Computed values

crystal & space group & method & result \\
\hline
Sc$_2$AuAg$_3$ & P4mm, No. 99 & mBEEF & electronic density of states near the Fermi level (within about 0.2 eV) 0.363 states/eV per atom \\
WV$_3$N$_4$ & P3m1, No. 156 & HSE06 & electronic density of states near the Fermi level (within about 0.2 eV) 0.404 states/eV per atom; Hill-averaged shear modulus G$_H$ 63.21 GPa; VRH-averaged elastic modulus E 176.6 GPa; C11 352.0 GPa; C12 208.2 GPa; C13 239.0 GPa \\